DFT results

non-resonant production of the Te⁺/Br⁻ ion pair by electron impact on gaseous TeBr by PBE0-D3(BJ)//ωB97X-D3(BJ) (remark: not checked against measurements) => 0 K thermochemical threshold energy 8.06 eV
m-phase HfO₂(010) film between TiN(001) contacts, Ti atom (bonded to 1 C at 2.03 Å and 5 N at 2.06 to 2.25 Å; bonded to the added C; in the electrode's outer plane) at C on O's site (2.2 Å into the monoclinic HfO2(010) from the electrode's outer plane) in a stack by PBEsol ΔSCF on r2SCAN geometries (remark: atoms' shifts narrowly missed their lab check; one small model of the interface; the stack has a lower, rebuilt form; includes a wider rearrangement of the stack) => Ti 2p binding energy shift with respect to the same atom without the defect 0.14 eV, initial-state part of the defect-induced Ti 2p BE shift (same atom, with vs. without the defect) -0.05 eV, final-state (screening) contribution to the Ti 2p binding energy shift relative to the same atom in the defect-free structure 0.19 eV
amorphous gallium zinc oxide with an atomic Ga:Zn ratio of 1:2, O atom (bonded to 1 Ga and 3 Zn; 3.85 Å from the defect) at interstitial H (charge -1; as H on metal; nearest metals Zn at 1.7 Å, Zn at 1.7 Å, Zn at 2.6 Å, Ga at 2.6 Å and Zn at 3.4 Å) by r²SCAN (remark: such values missed their lab check; a learned potential made the glass; usually not the lowest form at this charge; the sign means little, as η is near 1) => NQCC C_Q for ¹⁷O 3.70 MHz, EFG tensor asymmetry 1
Cl/Cu(111) with 18.2 Cl atoms nm⁻² adsorbed on the originally clean surface, reaction HCl(g) → Cl(surface) + 1/2 H2(g), surface unit cell of 0.66 nm² by RPBE//r2SCAN+rVV10 (remark: r2SCAN+rVV10 missed its lab check; a rebuilt layer, which a real surface needn't reach; r2SCAN+rVV10's magnetism here may be an artefact) => mean ΔE_rxn from zero up to this coverage -0.01 eV
polar orthorhombic HfO₂ (space group 29) with cation-site Al at 6.25% and compensating O vacancies on 1.56% of the O sublattice, (001) film, -2% epitaxial strain, one Hf₃₀Al₂O₆₃ SQS supercell by r²SCAN (remark: not checked against measurements) => average clamped static dielectric constant 22.1, εzz^S (static, z along the film normal) 26.0, ε∞ (mean) 4.63, long-axis (a) static dielectric constant, strain-clamped 18.8, static dielectric constant along b at fixed strain 21.6, static dielectric constant along the polar c axis at fixed strain 26.0
wurtzite AlN doped with 33.3% In on the cation sites, (0001) film, -1% epitaxial strain, one Al₃₂In₁₆N₄₈ SQS supercell by r2SCAN+rVV10 (remark: not checked against measurements) => c-axis longitudinal speed of sound under open-circuit conditions 8.63 km/s
a-SiO₂ with an OH site density of 4.1 sites/nm², reaction O-H* + SiH3(nBu) → O-SiH2(nBu)* + H2 (SiH3(nBu) = butylsilane), 1.45 nm² surface unit cell by rev-vdW-DF2//r2SCAN+rVV10 (remark: not checked against measurements; one patch of a glass that a learned potential made; the slab has a lower form) => final-state energy with products adsorbed, relative to reactants at infinite separation -1.34 eV, ΔEr for non-interacting reactants going to non-interacting products -1.31 eV, by-product desorption energy 0.04 eV
2H-WS₂ in No. 194, silicon incorporated on the sulfur sublattice by DD-RSH-CAM (remark: may be too deep) => (0/-1) thermodynamic transition level above the valence band edge 0.35 eV, (0/-1) thermodynamic transition level below the conduction band edge 1.27 eV, (-1/-2) thermodynamic transition level above the valence band edge 1.22 eV, (-1/-2) thermodynamic transition level below the conduction band edge 0.40 eV
amorphous Al2O3 with 7.2 OH per nm², C atom (in C12H33HfN4; bonded to 2 H, N and C; C-N 1.48 Å, C-C 1.52 Å) of reacted Hf(NEtMe)4 (turned into C12H33HfN4 (with H from the slab, on O)), coverage 0.45 per nm² by r2SCAN ΔSCF on r2SCAN+rVV10 geometries (remark: not checked against measurements; one small patch, and a learned potential made the glass; the surface is metastable, as it has a lower form; other products may be lower) => C 1s BE shift from C with 2 H, N and C as bonded neighbors in TEMAH vapor 0.45 eV, initial-state part of the C 1s shift (relative to C bonded to 2 H, N and C in gaseous Hf(NEtMe)4) 1.12 eV, final-state (screening) part of the C 1s shift (relative to C bonded to 2 H, N and C in gaseous Hf(NEtMe)4) -0.67 eV
Si DB backed by three Si atoms near the Si(001)/SiO₂ interface, at a depth of 0.8 Å in the Si from interface 2 by HISS (remark: one site in one model; one charge is only metastable; the same calculation in HSE06 failed its lab check) => trap energy ET − EV for the +1/0 transition, referenced to the Si valence band -0.03 eV
CoSi2 in Fm-3m, Co vacancy by PBEsol + dilute-defect thermodynamics (remark: the same calculation in r2SCAN missed its lab check on diffusion in compounds) => E_f^eff (300 °C, stoichiometric) 0.72 eV, effective defect formation energy E_f,eff from the local Arrhenius slope of concentration at 300 °C, off-stoichiometric with 0.2 at.% excess Co 1.31 eV, effective defect formation energy E_f,eff from the local Arrhenius slope of concentration at 300 °C, off-stoichiometric with 0.2 at.% excess Si 0.38 eV
ion-pair production in the gas phase (e + MoOFCl → MoOF⁺ + Cl⁻ + e) by r2SCAN-D4//ωB97X-D3(BJ) (remark: not checked against measurements) => 0 K thermochemical threshold energy 9.44 eV
wurtzite ZnO doped with 41.7% Cd on the cation sites, fully relaxed Zn₂₈Cd₂₀O₄₈ supercell, one special quasi-random structure by r²SCAN (remark: the same calculation in r2SCAN+rVV10 missed its lab check; the gap is narrow, which makes responses unsure) => high-frequency dielectric constant perpendicular to the c axis 5.47, out-of-plane optical dielectric constant (parallel to c) 5.44
tetragonal tantalum arsenide TaAs in No. 109, self-supporting film (orientation (100), thickness 0.52 nm), 3-atomic-layer-thick film by r²SCAN => relaxed d_1,2 (top layer = 1) 1.752 Å, relaxed d_2,3 (top layer = 1) 1.752 Å
the reaction CH3CH* → CH3C* + H* on W(110) by RPBE//rev-vdW-DF2 => ETS − EIS, with the adsorbed reactant as initial state 0.00 eV
TS1 for Si–O cleavage by NH₃ in the SiO₂ cluster model Si(OH)₂F-OSi(OH)₃ in aqueous solution, 3 further explicit waters, etchant at 1 mol/L, associative path; at this point: Si-N forms by ωB97M-V/SMD//B3LYP-D4 => Si(central)–O(leaving) Wiberg index 0.71, IAO-derived charge of the silicon center 1.97 e, partial charge on the leaving oxygen from intrinsic atomic orbital analysis -1.02 e, Si-N Wiberg bond order (forming bond) 0.12
the reaction cyclo[C(CH3)CH2CH2CHCH]* → MeCpH* + H* on Sc/Si-terminated ScSi(010) (axes c < a < b), MeCpH: 1-methylcyclopentadiene by rev-vdW-DF2 (remark: not checked against measurements; the program warned about an electronic state) => reaction energy at infinite separation of the adsorbed species 0.05 eV
N₂⁺ + NH⁻ channel in the electron-impact ion-pair dissociation of gas-phase HN₃, parent molecule: hydrazoic acid by ωB97M-V//ωB97X-D3(BJ) (remark: not checked against measurements; unsure, as CCSD(T) disagrees) => 0 K thermochemical threshold energy 16.26 eV
InGaZnO₄ quenched into the amorphous state at 3 K ps⁻¹, O atom (neighbours Ga at 1.88 Å (which has 4 O), In at 2.19 Å (7 O), In at 2.19 Å (6 O); 3.26 Å from the defect) at an O vacancy holding one H (charge +1; as H on metal; the missing O was bonded to 2 Ga and 1 Zn; nearest metals Ga at 1.7 Å, Zn at 1.8 Å, Ga at 2.1 Å, Zn at 3.6 Å and In at 3.6 Å) by LAK on r2SCAN geometries (remark: such values missed their lab check; a learned potential made the glass; includes a lasting rearrangement of the glass) => NQCC C_Q for ¹⁷O 1.79 MHz, EFG tensor asymmetry 0.51
wurtzite ZnO doped with 4.17% Mg on the cation sites, stress-free, single Zn₄₆Mg₂O₄₈ special quasirandom structure, collective polarization reversal through the hexagonal-BN-like intermediate by HSE06 on r2SCAN+rVV10 geometries (remark: not checked against measurements) => ferroelectric switching barrier 123.7 meV per formula unit
hexagonal Ru in No. 194, (30-34) face, non-reconstructed, misoriented from (10-11), terraces capped by a narrowly spaced plane pair, second most energetically favorable edge termination at the PBEsol level, its lowest-coordination site being Ru with 7 nearest neighbors by r2SCAN+rVV10 on rescaled PBEsol geometries (remark: not checked against measurements; run without spin, though a magnetic state lies lower) => surface energy σ 3.66 J m⁻²
decomposition of surface-bound COOH to surface-bound CO₂ and hydrogen adatom on Mo(111) by RPBE//rev-vdW-DF2 => ETS − EIS, with the adsorbed reactant as initial state 0.55 eV
gas-phase EI fragmentation SbOBr₂ + e⁻ → [SbBr₂]⁺ + O + 2e⁻ by CCSD(T)//ωB97X-D3(BJ) (remark: not checked against measurements) => 0 K thermochemical threshold energy 10.98 eV
reaction Ti(CH3CH(CH3)O)4* + H* → Ti(CH3CH(CH3)O)3* + CH3CH(CH3)OH* on Si-terminated C54-TiSi2(111) by optB88-vdW//rev-vdW-DF2 (remark: this method puts whole depositions too far uphill) => reaction energy at infinite separation of the adsorbed species 0.82 eV